Calculated properties

Within PBE, HfGeSi4N8 (R3m, no. 160) (remark: doubtful: it includes the strain energy of another functional's geometry) is found to have an enthalpy of mixing ΔH_mix from the R3m end members GeSi2N4 and HfSi2N4 of 32.74 meV/atom.